Calculated properties

Task: estimate the r2SCAN-D4//PBE0-D3(BJ) result for the gas-phase reaction CH2CHNCCH2 → CH2CNH + C2H2 (remark: not checked against measurements).
Answer: molar enthalpy of reaction at 298 K 159.8 kJ mol⁻¹

Q: What does CCSD(T)//ωB97X-D3(BJ) give for the reaction GeH4(g) + SiH2Cl2(g) → GeH3SiHCl2(g) + H2(g) (remark: not checked against measurements)?
A: The enthalpy change from reactants to products at 298 K is 1.1 kJ mol⁻¹.

Q: What does PW6B95-D3(BJ)//ωB97X-D3(BJ) give for the gas-phase conversion of Al(C2H5)3 to Al(C2H5)2(PH2) via protonolysis by PH3 with release of C2H6?
A: The enthalpy change from reactants to products at 298 K is -65.7 kJ mol⁻¹.

Q: What does CCSD(T)//ωB97X-D3(BJ) give for the insertion channel of the gas-phase SiHCl + Ta(CH3)3Cl2 reaction leading to Ta(SiHClCH3)(CH3)2Cl2 (remark: the same calculation in ωB97M-V missed its lab check on transition metals' reaction enthalpies)?
A: The enthalpy change from reactants to products at 298 K is -204.3 kJ mol⁻¹.

Q: What does PBE0-D3(BJ)//ωB97X-D3(BJ) give for the gas-phase abstraction MoH2(EtCp)2 + OH → MoH(EtCp)2 + H2O (remark: the same calculation in ωB97M-V missed its lab check on transition metals' reaction enthalpies)?
A: The enthalpy change from reactants to products at 298 K is -207.4 kJ mol⁻¹.

Task: estimate the PBE0-D3(BJ)//ωB97X-D3(BJ) result for the gas-phase protolysis AlH(CH3)(NH2) + NH3 → AlH(NH2)2 + CH4.
Answer: enthalpy change from reactants to products at 298 K -86.4 kJ mol⁻¹

Q: What does PW6B95-D3(BJ)//ωB97X-D3(BJ) give for the oxidative addition reaction Ni(CO)3 + PH3 → NiH(PH2)(CO)3 in the gas phase (remark: the same calculation in ωB97M-V missed its lab check on transition metals' reaction enthalpies; a species has a lower, rearranged form)?
A: The enthalpy change from reactants to products at 298 K is 51.0 kJ mol⁻¹.

Task: estimate the r2SCAN-D4//ωB97X-D3(BJ) result for the gas-phase protolysis TaH2(NH2)Cp2 + NH3 → TaH(NH2)2Cp2 + H2 (remark: the same calculation in ωB97M-V missed its lab check on transition metals' reaction enthalpies).
Answer: enthalpy change from reactants to products at 298 K 7.5 kJ mol⁻¹